Calculated properties

HSE06 hybrid DFT predicts that ScZrCu₄Ga₂ in P6̄m2, no. 187 has an electronic DOS in a window of about ±0.4 eV centered on the Fermi energy of 0.323 states/eV per atom.
r2SCAN meta-GGA gives neutral V_{Ir} in YIrInGa₄ in P4/mmm, no. 123 (28-atom simulation cell) an electronic DOS in a window of about ±0.4 eV centered on the Fermi energy of 0.315 states/eV per atom.